DFT-r2SCAN gives amorphous H42C23Si20N15 at 2.481 g/cm³ (remark: a learned potential made the glass) a static relative permittivity of 6.39.